DFT results

Compound & Symmetry & System & Method & Remark & Result \\
\hline
monoclinic SnSi$_{5}$Ge$_{6}$ & P2 & neutral Sn-on-Ge antisite (next to 4 Si), 24-atom cell, from the pure elements & DFT-HSE06 & doubtful: it includes the strain energy of another functional's geometry & defect formation energy 0.5 eV \\
orthorhombic HBiSe$_{2}$O$_{6}$ & Cmc2$_{1}$ & sheet, 2 layers & HLE16 & doubtful & electron affinity 4.2 eV \\